Computed values

| Compound | Space group | Case | Theory | Remark | Result |
|---|---|---|---|---|---|
| Ge | - | substitutional Ta atom | r²SCAN | the spin is unsure | no. of unpaired e⁻ (charge 0) 1; Ta site-projected magnetic moment inside the PAW augmentation sphere, defect charge 0 0.61 μ_B |
| Cu(P(CH3)3)(acac) adsorbed on Al-terminated θ-CuAl2(001) precovered with 5.5 CH3 per nm² | - | 1.83 nm² cell, acac: acetylacetonate | r²SCAN+rVV10//rev-vdW-DF2 | the same calculation in rev-vdW-DF2 missed its lab check on clean surfaces; the surface itself rearranges; the layer rearranges into a higher form than its reference, and a lower one may exist; it may split as it lands; a bond is so stretched that an adsorbate may be little more than its pieces; the clean surface was searched harder than the layer | adsorption energy relative to that on the clean surface (positive = destabilized) 0.65 eV |
| GaN(0001) with three NH2 and one NH3 per four top-layer Ga atoms, one on each | - | etch step *Ga + *NH2 + HCl(g) → *Ga-Cl + NH3(g) (HCl turning NH2 into NH3), 1.05 nm² cell | rev-vdW-DF2//r²SCAN+rVV10 | not checked against measurements; the polar slab has an unscreened field | overall reaction energy at the most favorable site found, separated reactants to separated products -1.29 eV; ΔE_rxn (separated reactants → adsorbed products, before desorption) -0.72 eV |
| a free-standing (-111) film of 6 cation layers cut from monoclinic (P21/c) HfO2 | - | 2×1 cell, bare, doped with 2 La for Hf and 1 O vacancy per 87 Å² cell, dopants in the middle layers | one-shot HSE06 on r²SCAN+rVV10 orbitals and geometries | not checked against measurements | reaction energy for La doping that consumes hexagonal La2O3 and yields monoclinic HfO2 1.177 eV per La |
| gaseous TaCl3(OiPr)2⁺ | - | doublet, cation of: trichlorodiisopropoxotantalum | ωB97X-D3(BJ) | - | minimum Hirshfeld spin population on any Cl atom 0.00; highest chlorine atomic spin population (Hirshfeld) 0.53; Hirshfeld spin population on each isopropoxo ligand 0.00 |
| the aqueous equilibrium [Co(H2O)6]³⁺ + C3H4N2 ⇌ [Co(C3H4N2)(H2O)5]³⁺ + H2O | - | ligand, in any protonation state: imidazole | PBE0-D3(BJ)/SMD//B3LYP-D4 with no outer waters | the same calculation in ωB97M-V/SMD missed its lab check; the method's mean absolute error on like measurements is 10.0 log units; a species may have a lower form | decadic logarithm of the complexation constant at 25 °C 11.1 |
| substitutional chlorine impurity (Cl_O) in amorphous Ga2O3 | - | at an O site originally bonded to Ga at 1.79 Å, Ga at 1.86 Å, Ga at 1.98 Å | r²SCAN | a learned potential made the glass; not checked against measurements; one site in one model | Fermi level, counted upwards from the conduction band minimum, at which the ion takes two electrons and parts into a neutral O vacancy and a distant ion (charge +1) -0.25 eV |
| clean In0.5Ga0.5As(110) | - | Ga atom (in C2H6Ga; bonded to 2 C, and to As of the surface) of reacted GaMe3 (split into C2H6Ga (on As) and CH3 (on Ga)), coverage 0.69 per nm² | HSE06 ΔSCF on r²SCAN+rVV10 geometries | not checked against measurements; the alloy is an ordered stand-in; other products may be lower | ΔBE(Ga 2p3/2) relative to Ga bonded to 3 C in GaMe3(g) -0.85 eV |
| Ta-site Pt in amorphous Ta50C25N25 | - | mean over sites | r²SCAN | not checked against measurements; a learned potential made the glass; some hops end in hardly any well; some hops differ from the host atom's; sites were chosen for an easy hop of the host's atom | relative activation energy for vacancy hopping vs Ta (barrier difference less binding) -0.49 eV |
| ZrO2 model cluster Zr(OH)3-OZr(OH)3 at the third transition state of its zirconium–oxygen bond cleavage by H3PO4 in aqueous medium | - | 1 further explicit water, etchant at 1 mol/L, a path on which the metal first binds the new group; at this point: Zr-O forms | B3LYP-D4/C-PCM | - | r(Zr–O_leaving) 2.143 Å; imaginary frequency magnitude 73 cm^-1; incipient Zr–O bond length 3.092 Å; bond angle between the attacking and departing groups 95 deg |
| cubic Rh | Fm-3m | substrate-free layer, 1.21 nm thick, parallel to the (110) plane, 9 atomic layers, with 9.8 F atoms/nm² adsorbed in an ordered layer on the top face | PBEsol on rescaled r²SCAN geometries | functionals differ widely on its moments | density of states at the Fermi energy per conductor atom 1.57 states/(eV atom) |
| Y–O bond cleavage by F⁻ in the yttrium silicate cluster model Y(OH)2(H2O)-OSi(OH)3 in aqueous solution | - | 3 further explicit waters, etchant at 1 mol/L, a path on which the metal first binds the new group | ωB97M-V/SMD//B3LYP-D4 | this method missed its lab check; the change with temperature is unreliable; the metal has fewer neighbors than in many solids, so may react far more easily than its film; the metal may hold too few waters; ωB97M-V's barriers on metals are below measured ones; forms with a further bridge, which can be much lower, were left out | Gibbs free energy of activation ΔG‡ at 80 °C for the greatest climb from the reactants or any previously reached minimum 34.3 kJ mol⁻¹; log10 of the Eyring rate constant per bond (s⁻¹) at 80 °C and 1 M etchant 7.8 |